DFT results

r2SCAN run on Zr₂RuAu [P4/mmm, #123] finished: elastic stiffness constant C11 = 236 GPa, elastic stiffness constant C12 = 110 GPa, elastic stiffness constant C13 = 142 GPa, elastic stiffness constant C33 = 199 GPa, elastic stiffness constant C44 = 42.1 GPa, elastic stiffness constant C66 = 40.1 GPa